Simulation summary

formula  space group  method  remark  result
Ti3Si2  P4/mbm  DFT-r2SCAN  the crystal is unstable  −ΔE_rxn for H2 uptake 1.53 eV per molecule
Zr2Ga  I4/mcm  DFT-r2SCAN  -  −ΔE_rxn for H2 uptake 1.82 eV per molecule; relative mass taken up as H2 in the first step 0.40 %
Nb3Au2  I4/mmm  DFT-r2SCAN  -  −ΔE_rxn for H2 uptake 0.66 eV per molecule; relative mass taken up as H2 in the first step 0.30 %
Sc6Ni2Si  Immm  DFT-r2SCAN  the crystal is unstable  −ΔE_rxn for H2 uptake 3.29 eV per molecule
Zr6CoAl2  P-62m  DFT-r2SCAN  the crystal is unstable  −ΔE_rxn for H2 uptake 1.97 eV per molecule
dizirconium silicide (Zr2Si)  I4/mcm  DFT-r2SCAN  -  −ΔE_rxn for H2 uptake 1.74 eV per molecule; relative mass taken up as H2 in the first step 0.48 %
Zr6PtBi2  P-62m  DFT-r2SCAN  -  −ΔE_rxn for H2 uptake 1.52 eV per molecule; relative mass taken up as H2 in the first step 0.37 %
Sc6MnSb2  P-62m  DFT-r2SCAN  -  −ΔE_rxn for H2 uptake 2.11 eV per molecule; relative mass taken up as H2 in the first step 0.53 %